Calculated properties

| Crystal | Symmetry | Method | Result |
|---|---|---|---|
| Sr2PdGa | R3m | DFT (r2SCAN) | mean ε2 of the transitions between bands from 800 to 2500 nm 24.2; mean absorption of a small sphere in water from 700 to 1350 nm 9.0 μm² per μm³; mean absorption of a small sphere in water from 400 to 700 nm 50.1 μm² per μm³ |
| BaPH | R3m | HSE06+D3 | magnetic moment 0.00 μB per atom |
| LaAgMg2F8 | I4/mmm | DFT (r2SCAN) | density 4.91 g/cm³; energy above competing phases 203 meV/atom; cohesive energy 4.85 eV/atom |
| Ca3(BO3)P | P63/mmc | r²SCAN's bands fitted to HSE06's (with spin-orbit coupling) | band gap of the bands used, in HSE06 with spin-orbit coupling 3.35 eV |